Task: estimate the r2SCAN meta-GGA result for OsYb$_2$NaO$_6$ [Pmn2$_1$].
Answer: energy of formation -2.44 eV per atom

Q: What does r2SCAN meta-GGA give for WV$_3$ [Fm-3m]?
A: The energy of formation is -0.05 eV per atom.

Q: What does r2SCAN meta-GGA give for Ca2Co2Si2C [C2/m]?
A: The elastic constant (C46) is 4.6 GPa.

Task: estimate the r2SCAN meta-GGA result for Al$_{13}$V [C2/m].
Answer: absorption of a small sphere in water (400 to 700 nm) 5.8 μm²/μm³ and absorption of a small sphere in water (700 to 1350 nm) 1.8 μm²/μm³

Q: What does r2SCAN+U give for Na6Fe2(CO3)4(SO4) [Fddd]?
A: The calculated band gap is 3.39 eV.

Task: estimate the r2SCAN meta-GGA result for Cu$_6$CaSb$_2$ [P4/mmm].
Answer: width of hyperbolic range 0.00 eV and mean interband ε2 from 800 to 2500 nm 28

Q: What does r2SCAN+rVV10 shifted to the HSE06 gap give for Ra$_2$OCl$_2$ [Ibam]?
A: The refractive index at 589 nm (along a) is 1.78, the refractive index at 589 nm (along b) is 1.80 and the refractive index at 589 nm (along c) is 1.79.

Task: estimate the r2SCAN+rVV10 result for Y$_2$LaTl$_3$Te$_6$ [C2/m].
Answer: mean Bader charge (Tl) 0.50 e, mean Bader charge (La) 1.72 e, mean Bader charge (Y) 1.86 e and mean Bader charge (Te) -1.15 e